rutile (TiO2), (001) in-plane biaxial strain of +2.25% | r2SCAN (remark: without LO-TO splitting) | ω_max(Γ): 771 1/cm [expt.: unstrained TiO2 (rutile, P42/mnm): highest zone-centre phonon 826 cm⁻¹ (Raman-active B2g mode)]
Al4As3Sb [R3m], +2.4% biaxial strain in the (10-10) plane | PBE (remark: doubtful) | electron effective mass: 0.34 m_0
TiZrSr2O6 [P4mm] | PBE (remark: doubtful: it includes the strain energy of another functional's geometry) | formation energy per atom: -3.18 eV atom⁻¹
Hf3Si3N8 [Pm] | PBEsol (remark: doubtful) | mh* (harmonic average over directions): 1.546 m_0